When a Ca-for-Al substitution neighboring an O monovacancy in alpha-alumina (charge +2, spin 1/2, about C1 symmetry, nucleus: Al with 6 O at 1.83 to 1.97 Å, 1.89 Å from the atom with the most spin) is calculated with HSE (remark: the isotropic part lacks core polarization), the aluminum-27 A-tensor principal value closest to zero is -20.4 MHz, the ²⁷Al principal hyperfine constant A_ii (middle in magnitude) is -23.2 MHz and the largest-magnitude principal component of A(²⁷Al) is -23.9 MHz.
When a S-for-N substitution neighboring a N monovacancy in aluminum nitride (AlN) (charge -1, spin 1/2, about C1 symmetry, nucleus: Al with 4 N at 1.86 to 1.90 Å, 6.07 Å from the atom with the most spin) is calculated with HSE (remark: the isotropic part lacks core polarization), the aluminum-27 A-tensor principal value closest to zero is 22.2 MHz, the ²⁷Al principal hyperfine constant A_ii (middle in magnitude) is 22.3 MHz and the largest-magnitude principal component of A(²⁷Al) is 27.0 MHz.